DFT results

## CuBiF4 (Cmmm), at 12 GPa
RPBE results
remark: doubtful
density of states within about 0.2 eV of the Fermi level: 0.459 states/eV per atom

## Gd2O2Te (I4/mmm)
PBEsol results
largest spin moment on one atom: 6.890 μB